formula  symmetry  method  K_0 [GPa]
Fe3Co9Al4  Pm-3m  r2SCAN  198